a free-standing (100) film of 6 cation layers cut from polar orthorhombic (Pca21) Hf0.5Zr0.5O2, polar axis c, Hf and Zr in alternate planes, 1×2 cell, bare, doped with 1 Y for Hf and 1 interstitial H per 51 Å² cell, dopants in the outermost cation layer at the face with the lower vacuum level before doping / LDA on r2SCAN+rVV10 geometries (remark: the same calculation in r2SCAN+rVV10 missed its lab check; the doped film is only metastable; the doped film is only metastable with the dopants in the middle) / segregation energy from the film's middle (negative if favorable) -1.572 eV per Y
freestanding (100)-oriented HfO2 thin film 6 cation layers thick, cut from the ferroelectric orthorhombic Pca2_1 phase, polar along c, 1×2 lateral cell, bare faces, 1 Y for Hf with 1 H at interstitial sites per 51 Å², at the first subsurface cation layer / one-shot HSE06 on r2SCAN+rVV10 orbitals and geometries (remark: the same calculation in r2SCAN+rVV10 missed its lab check; includes a move of the H to the surface; the doped film is only metastable with the dopants in the middle) / segregation energy from the film's middle (negative if favorable) -1.062 eV per Y